Calculated properties

Compound & Space group & Functional & Result \\
\hline
strontium nickel oxide SrNi₃O₆ & No. 162 & r2SCAN+rVV10 & density 5.03 g/cm³; cohesive energy (E_coh) 4.91 eV/atom \\
ZrCdZn & P63/mmc & PBEsol & formation energy per atom -0.18 eV/atom \\
magnesium gold oxide MgAu₂O₄ & No. 80 & r²SCAN & computed smallest direct gap 1.86 eV \\
lithium calcium fluoride Li₂CaF₄ & No. 129 & r²SCAN & computed band gap E_g 8.25 eV \\